Computed values

At the r2SCAN on HSE06 geometries level, a pair made of a Ca-for-Al substitution and a Ge-for-Al substitution (Ca(Al)–Ge(Al)) in α-Al2O3 (charge +2, spin 1, about C1 symmetry, nucleus: Al with 6 O at 1.80 to 2.19 Å, 2.19 Å from the atom with the most spin) shows an aluminum-27 nuclear quadrupole coupling eQV_zz/h of -6.67 MHz and a site spin magnetisation (Voronoi-cell integration) of -0.005 electrons.